{"formula": "BaAs2S4", "sg": "P21/c", "xc": "r²SCAN+rVV10", "shear modulus [GPa]": 18, "Young's modulus [GPa]": 45}
{"formula": "Ti4AgIn", "sg": "No. 65", "xc": "DFT-r2SCAN", "shear modulus [GPa]": 38, "Young's modulus [GPa]": 103}
{"formula": "Ni4Cu2GeSi", "sg": "P4/mmm", "xc": "DFT-r2SCAN", "shear modulus [GPa]": 82, "Young's modulus [GPa]": 217}
{"formula": "HfCo3Si2", "sg": "No. 12", "xc": "DFT-r2SCAN", "shear modulus [GPa]": 109, "Young's modulus [GPa]": 275}
{"formula": "SrMg6In4", "sg": "No. 187", "xc": "r²SCAN+rVV10", "shear modulus [GPa]": 21, "Young's modulus [GPa]": 54}
{"formula": "CuInW2O8", "sg": "C2/c", "xc": "DFT-r2SCAN", "shear modulus [GPa]": 53, "Young's modulus [GPa]": 140}
{"formula": "MnBO3", "sg": "No. 15", "xc": "DFT-r2SCAN", "shear modulus [GPa]": 75, "Young's modulus [GPa]": 196}
{"formula": "Ga8CrTa7F48", "sg": "No. 1", "xc": "DFT-r2SCAN", "shear modulus [GPa]": 8, "Young's modulus [GPa]": 19}
{"formula": "Hf2CN", "sg": "R-3m", "xc": "r²SCAN+rVV10", "shear modulus [GPa]": 203, "Young's modulus [GPa]": 486}
{"formula": "Ba3Pd2Cu", "sg": "No. 62", "xc": "r²SCAN+rVV10", "shear modulus [GPa]": 13, "Young's modulus [GPa]": 34}
{"formula": "K3NaSn3Se8", "sg": "P4/nbm", "xc": "r²SCAN+rVV10", "shear modulus [GPa]": 11, "Young's modulus [GPa]": 27}
{"formula": "CaGeN", "sg": "No. 129", "xc": "r²SCAN+rVV10", "shear modulus [GPa]": 59, "Young's modulus [GPa]": 147}
{"formula": "Ba8Ni7SnF32", "sg": "P1", "xc": "r²SCAN+U", "shear modulus [GPa]": 27, "Young's modulus [GPa]": 71}
{"formula": "ordered Pd3As0.0625P0.9375", "sg": "No. 8", "xc": "DFT-r2SCAN", "shear modulus [GPa]": 34, "Young's modulus [GPa]": 96}
{"formula": "Ti3Tc", "sg": "No. 71", "xc": "DFT-r2SCAN", "shear modulus [GPa]": 72, "Young's modulus [GPa]": 187}
{"formula": "merenskyite (palladium ditelluride)", "xc": "DFT-r2SCAN", "shear modulus [GPa]": 22, "Young's modulus [GPa]": 58}
{"formula": "Sc2RuIn", "sg": "No. 123", "xc": "DFT-PBEsol", "shear modulus [GPa]": 54, "Young's modulus [GPa]": 138}
{"formula": "cryolite-type Na3CuF6", "xc": "r²SCAN+rVV10", "shear modulus [GPa]": 29, "Young's modulus [GPa]": 74}
{"formula": "Ni6InTe2", "sg": "I-4m2", "xc": "DFT-r2SCAN", "shear modulus [GPa]": 36, "Young's modulus [GPa]": 99}
{"formula": "ordered In0.25Ga1.75Si2O7", "sg": "No. 1", "xc": "DFT-r2SCAN", "shear modulus [GPa]": 65, "Young's modulus [GPa]": 165}
{"formula": "GaTi7N8", "sg": "No. 225", "xc": "DFT-r2SCAN", "shear modulus [GPa]": 173, "Young's modulus [GPa]": 432}
{"formula": "Zn4Cr3Mo(P2O7)4", "sg": "No. 1", "xc": "r²SCAN+U", "shear modulus [GPa]": 48, "Young's modulus [GPa]": 127}
{"formula": "MgCdTe2", "sg": "P-4m2", "xc": "DFT-r2SCAN", "shear modulus [GPa]": 14, "Young's modulus [GPa]": 37}
{"formula": "FeNiSi", "sg": "No. 62", "xc": "DFT-PBEsol", "shear modulus [GPa]": 71, "Young's modulus [GPa]": 188}
{"formula": "LuPdGa", "sg": "No. 62", "xc": "DFT-r2SCAN", "shear modulus [GPa]": 31, "Young's modulus [GPa]": 84}
{"formula": "KLaSiSe4", "sg": "No. 4", "xc": "r²SCAN+rVV10", "shear modulus [GPa]": 13, "Young's modulus [GPa]": 34}
{"formula": "MgGa2SnN4", "sg": "No. 7", "xc": "r²SCAN+rVV10", "shear modulus [GPa]": 85, "Young's modulus [GPa]": 219}
{"formula": "GaO(CH4N2)(CH4PO3N2)(CH5PO3N2)2(OH)2", "sg": "No. 1", "xc": "r²SCAN+rVV10", "shear modulus [GPa]": 14, "Young's modulus [GPa]": 35}
{"formula": "TaRhTe4", "sg": "Pmn21", "xc": "r²SCAN+D4", "shear modulus [GPa]": 18, "Young's modulus [GPa]": 45}
{"formula": "NASICON Nb2(PO4)3", "xc": "r²SCAN+rVV10", "shear modulus [GPa]": 38, "Young's modulus [GPa]": 97}
{"formula": "columbite-type zinc metavanadate", "xc": "r²SCAN+rVV10", "shear modulus [GPa]": 67, "Young's modulus [GPa]": 178}
{"formula": "FeAlO4", "sg": "P21/c", "xc": "DFT-r2SCAN", "shear modulus [GPa]": 128, "Young's modulus [GPa]": 322}